According to optB88-vdW//rev-vdW-DF2, an adlayer of RuCp on Ru(10-11) (1.59 nm² cell) (remark: not checked against measurements) has an integral formation energy per adsorbate at 4.4 nm⁻², Ru(s)/CH4(g)/H2(g) references of 4.94 eV.
At the optB88-vdW//rev-vdW-DF2 level, an adlayer of EtCp on Mo(110) (1.75 nm² cell) (remark: not checked against measurements) shows a mean reaction energy per adsorbate for forming the adlayer from CH4(g) and H2(g), at 0.6 nm⁻² of 4.55 eV, a mean reaction energy per adsorbate for forming the adlayer from CH4(g) and H2(g), at 1.1 nm⁻² of 4.54 eV, a mean reaction energy per adsorbate for forming the adlayer from CH4(g) and H2(g), at 1.7 nm⁻² of 4.59 eV, a mean reaction energy per adsorbate for forming the adlayer from CH4(g) and H2(g), at 2.3 nm⁻² of 4.66 eV, a mean reaction energy per adsorbate for forming the adlayer from CH4(g) and H2(g), at 2.9 nm⁻² of 4.82 eV and a mean reaction energy per adsorbate for forming the adlayer from CH4(g) and H2(g), at 3.4 nm⁻² of 5.22 eV.
At the r2SCAN+rVV10//rev-vdW-DF2 level, an adlayer of atomic N on Si/Ti-terminated C54-TiSi2(131) (axes a < b < c) (1.11 nm² cell) (remark: not checked against measurements; the surface itself rearranges; lies above a mixture of thinner and denser layers in rev-vdW-DF2; may be far too high, as forms that rebuild the surface were set aside) shows an average formation energy per adsorbed species at 15.4 per square nanometre, relative to N2 in the gas phase of -1.32 eV.